Computed values

Calculations on the point defect Va_{P}^0 (site 2 of 3) in ordered InP0.375As0.625 (R3m) (48-atom cell) with DFT (PBEsol) (remark: doubtful) yield a net spin moment of the cell of 0.367 μB and a largest spin moment on one atom of 0.029 μB.
With rVV10, we obtain for the point defect Te_{I} (next to 2 Cd) in ordered Cd0.5Zn0.5I2 (P-4m2) (1 in 16) a net spin moment of the cell of 1 μB and a largest spin moment on one atom of 0.455 μB.